formula & method & remark & result \\
\hline
a-Al$_{0.52}$B$_{0.48}$O$_{1.018}$N$_{0.321}$ & r2SCAN+rVV10 & a learned potential made the glass & electronic contribution to the dielectric constant 2.89; total static dielectric constant 6.80 \\
a-(Al$_2$O$_3$)$_{0.442}$(ZnO)$_{0.295}$(Na$_2$O)$_{0.109}$(SiO$_2$)$_{0.155}$ & r2SCAN+rVV10 & a learned potential made the glass & isochoric specific heat capacity from harmonic phonons at 500 K 0.891 J g⁻¹ K⁻¹; isochoric specific heat capacity from harmonic phonons at 600 K 0.934 J g⁻¹ K⁻¹ \\